Within DFT-r2SCAN, SbSc3S4Te2 (Cm) is found to have a calculated smallest valence-to-conduction band gap at the same k-point of 2.218 eV.
Within r²SCAN+D3(BJ), C2H6Br5SeTa (Cmc2_1) ((100)-plane biaxial strain: +1.6%) (remark: doubtful) is found to have an average electron effective mass of 4.04 m_e.
Within r²SCAN+SOC, MnCo (P4/mmm) (remark: not the ground state; doubtful) is found to have an electronic DOS in a window of about ±0.2 eV centered on the Fermi energy of 1.019 states/eV per atom, a largest local magnetic moment (spin contribution) of 1.861 Bohr magnetons and a maximum absolute local orbital moment of 0.032 Bohr magnetons.
AuGe4 (Ccce) was studied in DFT-PBEsol (remark: doubtful: the k-mesh, or the interpolation on it, may be too coarse), where its electronic DOS in a window of about ±0.2 eV centered on the Fermi energy equals 0.405 states/eV per atom.
Within DFT-HSE06, tetragonal SrHfO3 (I4/mcm) (at 3 GPa) is found to have a volume of 13.3 Å³ per atom.
MnAgIn2Te4 (I-42m) ((001)-plane biaxial strain: +3%) was studied in DFT (LDA), where its electronic DOS in a window of about ±0.2 eV centered on the Fermi energy equals 0.353 states/eV per atom, its spin polarization ratio near the Fermi energy equals -74.09 % and its largest local magnetic moment (spin contribution) equals 3.749 Bohr magnetons.
Within DFT-HSE06, Hf3AlN (Cmcm) is found to have a calculated band-gap energy of 0.00 eV.
Within DFT-r2SCAN, In4S2SeTe3 (Imm2) is found to have a volume of 26.8 Å³ per atom.
LiNi2 (Fd-3m) was studied in SevenNet-0 (machine-learned potential), where its bulk modulus B equals 149 GPa.
Within DFT-PBEsol, TeSe3O (P1) (at 4 GPa) (remark: doubtful) is found to have a direction-averaged hole mass m_h (harmonic mean) of 0.513 m_e.
Sr2TiIrO6 (C2/m) was studied in r²SCAN+D3(BJ), where its heat of formation equals -2.70 eV atom⁻¹.
Cd2ZnSSe2 (Cmc21) (-1.2% uniaxial strain along [100]) was studied in DFT-PBEsol, where its direction-averaged hole mass m_h (harmonic mean) equals 0.227 m_e, its strain energy per atom equals 0.712 meV per atom and its uniaxial stress (+ tensile, − compressive) equals -0.680 GPa.
DyAgCu3Au (R3m) was studied in DFT-HSE06 (remark: doubtful), where its electronic DOS in a window of about ±0.2 eV centered on the Fermi energy equals 0.350 states/eV per atom.
Within PET-MAD-S 1.6 (machine-learned potential), YZnIn (Imm2) is found to have a heat of formation of -0.59 eV atom⁻¹.
MgZr2N (C2/m) was studied in DFT-r2SCAN, where its electronic DOS in a window of about ±0.2 eV centered on the Fermi energy equals 0.617 states/eV per atom and its avg. Fermi velocity v_F equals 3.189 10⁵ m/s.
Within Stillinger-Weber (force field), Zn2CdHg2Se2Te3 (P1) (54% unlike-species pairs, P1 ordering) is found to have an energy per atom referenced to the Cm-ordered phase with 54% unlike pairs of 1.032 meV per atom.